orthorhombic ZrAs2O7 (Pnnm, #58) / DFT (r2SCAN) / mean Bader basin volume (Zr) 10.0 Å³ / mean Bader basin volume (As) 7.6 Å³ / mean Bader basin volume (O) 18.1 Å³
trigonal Ni2PdTe6 (P-31m, #162) / r²SCAN+rVV10 / mean Bader basin volume (Ni) 12.6 Å³ / mean Bader basin volume (Pd) 18.3 Å³ / mean Bader basin volume (Te) 27.7 Å³
monoclinic In3ZrCl7 (Cm, #8) / r²SCAN+rVV10 / mean Bader basin volume (In) 30.8 Å³ / mean Bader basin volume (Zr) 11.8 Å³ / mean Bader basin volume (Cl) 31.8 Å³
cubic Ba4CeZr3O12 (Im-3m, #229) / DFT (r2SCAN) / mean Bader basin volume (Ba) 23.4 Å³ / mean Bader basin volume (Ce) 14.5 Å³ / mean Bader basin volume (Zr) 10.0 Å³ / mean Bader basin volume (O) 14.4 Å³
rhombohedral Fr3VBr6 (R-3c, #167) / r²SCAN+U+rVV10 / mean Bader basin volume (Fr) 43.2 Å³ / mean Bader basin volume (V) 10.4 Å³ / mean Bader basin volume (Br) 39.2 Å³
triclinic NaPdH2F8 (P-1, #2) / r²SCAN+rVV10 / mean Bader basin volume (Na) 8.5 Å³ / mean Bader basin volume (Pd) 9.6 Å³ / mean Bader basin volume (H) 1.1 Å³ / mean Bader basin volume (F) 15.1 Å³
tetragonal NiCu (I41/amd, #141) / DFT (r2SCAN) / mean Bader basin volume (Ni) 11.0 Å³ / mean Bader basin volume (Cu) 10.8 Å³
orthorhombic Zr2Ni3Pt3 (Pmmm, #47) / DFT (r2SCAN) / mean Bader basin volume (Zr) 11.7 Å³ / mean Bader basin volume (Ni) 12.5 Å³ / mean Bader basin volume (Pt) 18.8 Å³
rhombohedral Ba2Pd6AsP (R-3m, #166) / DFT (r2SCAN) / mean Bader basin volume (Ba) 25.7 Å³ / mean Bader basin volume (Pd) 20.7 Å³ / mean Bader basin volume (As) 19.4 Å³ / mean Bader basin volume (P) 14.9 Å³
tetragonal VCu4Au5 (P4/mmm, #123) / DFT (r2SCAN) / mean Bader basin volume (V) 11.0 Å³ / mean Bader basin volume (Cu) 11.0 Å³ / mean Bader basin volume (Au) 18.7 Å³
Cd3BeSe4 (P-43m) / r²SCAN+rVV10 / mean Bader basin volume (Cd) 21.7 Å³ / mean Bader basin volume (Be) 2.5 Å³ / mean Bader basin volume (Se) 33.2 Å³
orthorhombic LaMgInSe3 (Cmcm, #63) / r²SCAN+rVV10 / mean Bader basin volume (La) 22.2 Å³ / mean Bader basin volume (Mg) 6.4 Å³ / mean Bader basin volume (In) 30.9 Å³ / mean Bader basin volume (Se) 39.2 Å³
trigonal Ni13ZnGe8 (P3121, #152) / DFT (r2SCAN) / mean Bader basin volume (Ni) 11.0 Å³ / mean Bader basin volume (Zn) 10.7 Å³ / mean Bader basin volume (Ge) 13.9 Å³
Ca2Pt4Al3 (Cmce) / DFT (r2SCAN) / mean Bader basin volume (Ca) 12.5 Å³ / mean Bader basin volume (Pt) 28.7 Å³ / mean Bader basin volume (Al) 6.8 Å³
orthorhombic RbZn2AsH2 (Cmcm, #63) / DFT (r2SCAN) / mean Bader basin volume (Rb) 30.7 Å³ / mean Bader basin volume (Zn) 14.8 Å³ / mean Bader basin volume (As) 39.5 Å³ / mean Bader basin volume (H) 12.2 Å³
Li2Fe3PtO8 (R-3m) / r²SCAN+U / mean Bader basin volume (Li) 3.3 Å³ / mean Bader basin volume (Fe) 7.4 Å³ / mean Bader basin volume (Pt) 12.3 Å³ / mean Bader basin volume (O) 13.6 Å³
cubic Mn2TaSi (Fm-3m, #225) / DFT (r2SCAN) / mean Bader basin volume (Mn) 11.5 Å³ / mean Bader basin volume (Ta) 13.0 Å³ / mean Bader basin volume (Si) 13.6 Å³
LaIr4In6 (I-42m) / DFT (r2SCAN) / mean Bader basin volume (La) 23.0 Å³ / mean Bader basin volume (Ir) 23.4 Å³ / mean Bader basin volume (In) 20.7 Å³
CaHf2Zr3N6 (C2/m) / DFT (r2SCAN) / mean Bader basin volume (Ca) 10.3 Å³ / mean Bader basin volume (Hf) 11.2 Å³ / mean Bader basin volume (Zr) 11.6 Å³ / mean Bader basin volume (N) 13.1 Å³
hexagonal Y2Au2GeSi (P-6m2, #187) / DFT (r2SCAN) / mean Bader basin volume (Y) 15.5 Å³ / mean Bader basin volume (Au) 26.5 Å³ / mean Bader basin volume (Ge) 21.5 Å³ / mean Bader basin volume (Si) 20.4 Å³
Ni2Pt (Pm) / DFT (r2SCAN) / mean Bader basin volume (Ni) 10.3 Å³ / mean Bader basin volume (Pt) 16.3 Å³
tetragonal La2Pd9Bi (P4/mmm, #123) / DFT (r2SCAN) / mean Bader basin volume (La) 18.1 Å³ / mean Bader basin volume (Pd) 18.0 Å³ / mean Bader basin volume (Bi) 19.0 Å³
monoclinic La2AgS4 (P21/c, #14) / DFT (r2SCAN) / mean Bader basin volume (Ag) 19.7 Å³ / mean Bader basin volume (La) 20.9 Å³ / mean Bader basin volume (S) 25.3 Å³
monoclinic LiInMo2O8 (C2/c, #15) / DFT (r2SCAN) / mean Bader basin volume (Li) 3.1 Å³ / mean Bader basin volume (In) 11.5 Å³ / mean Bader basin volume (Mo) 8.9 Å³ / mean Bader basin volume (O) 13.1 Å³
orthorhombic Mn2Co3Ge (Cmmm, #65) / DFT (r2SCAN) / mean Bader basin volume (Mn) 10.4 Å³ / mean Bader basin volume (Co) 11.9 Å³ / mean Bader basin volume (Ge) 13.1 Å³
Ag2BiSbTe4 (I-4m2) / r²SCAN+rVV10 / mean Bader basin volume (Ag) 21.4 Å³ / mean Bader basin volume (Bi) 25.9 Å³ / mean Bader basin volume (Sb) 25.8 Å³ / mean Bader basin volume (Te) 33.4 Å³
orthorhombic Mg3Zn2Ga (Cmmm, #65) / DFT (r2SCAN) / mean Bader basin volume (Mg) 6.5 Å³ / mean Bader basin volume (Zn) 28.2 Å³ / mean Bader basin volume (Ga) 30.9 Å³
tetragonal FeRh3Al4 (P4/mmm, #123) / DFT (r2SCAN) / mean Bader basin volume (Fe) 18.0 Å³ / mean Bader basin volume (Rh) 21.3 Å³ / mean Bader basin volume (Al) 5.4 Å³
MnZnSn4 (I4/mcm) / DFT (r2SCAN) / mean Bader basin volume (Mn) 14.4 Å³ / mean Bader basin volume (Zn) 17.0 Å³ / mean Bader basin volume (Sn) 25.6 Å³
monoclinic FeRh8Pt2 (C2/m, #12) / DFT (r2SCAN) / mean Bader basin volume (Fe) 9.8 Å³ / mean Bader basin volume (Rh) 14.0 Å³ / mean Bader basin volume (Pt) 15.7 Å³
Rb3LaP2S8 (P21) / r²SCAN+rVV10 / mean Bader basin volume (Rb) 27.9 Å³ / mean Bader basin volume (La) 20.8 Å³ / mean Bader basin volume (P) 9.8 Å³ / mean Bader basin volume (S) 31.7 Å³
In6IrCl10 (P-1) / r²SCAN+rVV10 / mean Bader basin volume (In) 19.1 Å³ / mean Bader basin volume (Ir) 26.2 Å³ / mean Bader basin volume (Cl) 31.4 Å³